compound & space group & case & functional & result \\
\hline
PtS₈Se₂Sn₄ & No. 8 & free-standing 2D crystal, 1 layer thick & HISS & conduction band minimum below the vacuum level 4.75 eV \\
Al₄Fe₇Ga & No. 164 & - & HISS & net spin moment 1.50 Bohr magnetons per atom \\
GeRh₄TiZn₂ & No. 123 & - & HISS & DOS near E_F (about ±0.4 eV) 0.215 states/eV per atom \\
Al₅Co₄Nb(110) & No. 123 & d_slab = 8.0 Å & MS1 & WF 4.63 eV \\